Simulation summary

the gas-phase dissociative ionization e⁻ + GeMe2I → GeMe2⁺ + I + 2 e⁻ | r²SCAN-D4//ωB97X-D3(BJ) (remark: not checked against measurements) | thermochemical threshold Eth(0 K) 9.87 eV
Aurivillius-phase Bi2O9SrTa2 in Cmc2_1, tin dopant on a bismuth site (Sn_Bi) | HSE06 (remark: not checked against measurements) | most positive stable charge 1 e | lower end of the stable charge-state range -1 e
reaction BF* + H* → HF* + B* on Mo(111) | RPBE//rev-vdW-DF2 (remark: only an estimate, as no saddle converged) | barrier height from the separately adsorbed reactants 1.47 eV
interstitial O in non-crystalline In-Zn oxide of metal ratio In:Zn = 5:1, at the position where it settles into a peroxide moiety at charge 0, one O bridging In atoms at 2.11 and 2.17 Å, the other bridging In atoms at 2.12 and 2.16 Å | HISS (remark: a learned potential made the glass; not checked against measurements, and a related check on crystals missed; a single hole may be bound too weakly; one site in one model; includes a lasting rearrangement of the glass; a lower form of another sort isn't counted) | (-1/0) level's depth below the conduction band minimum 0.08 eV | (-2/-1) level's depth below the conduction band minimum 1.81 eV | (-1/0) level relative to the valence band maximum 2.85 eV | (-2/-1) level relative to the valence band maximum 1.12 eV
protolytic elimination of CH4 from Al(CH3)3 + H2O2 to form Al(CH3)2(OOH) in the gas phase | ωB97M-V//ωB97X-D3(BJ) | Eckart tunneling correction factor for the highest transition state at 100 °C 1 | Eckart tunneling correction factor for the highest transition state at 200 °C 1 | Eckart tunneling correction factor for the highest transition state at 300 °C 1 | Eckart tunneling correction factor for the highest transition state at 400 °C 1
the gas-phase dissociative ionization e⁻ + SiH2(NCMe) → SiH(NCMe) + H⁺ + 2 e⁻, NCMe: acetonitrile | r²SCAN-D4//ωB97X-D3(BJ) (remark: not checked against measurements) | thermochemical threshold Eth(0 K) 16.52 eV
interstitial O near the a-HfO2/a-InGaZnO4 interface, host a-InGaZnO4, depth from interface 1: 1.4 Å, bonded neighbors: 1 O at q = +2, 1 Ga and 3 Zn at q = -2 | TASK (remark: one site in one model; includes a wider rearrangement of the stack; the defect moves or rebonds away from this site; the same calculation in HSE06 missed its lab check) | E(0/-2) − EV, with EV of amorphous InGaZnO4 1.12 eV
amorphous In-Ga oxide (In:Ga = 3:1), O atom (bonded to 3 In and 1 Ga; 3.79 Å from the defect) at an O vacancy holding one H (charge +1; as H on metal; the missing O was bonded to 3 In; nearest metals In at 2.0 Å, In at 2.1 Å, In at 2.2 Å, In at 3.7 Å and In at 3.7 Å) | LAK on r²SCAN geometries (remark: such values missed their lab check; a learned potential made the glass) | oxygen-17 quadrupolar coupling C_Q 2.24 MHz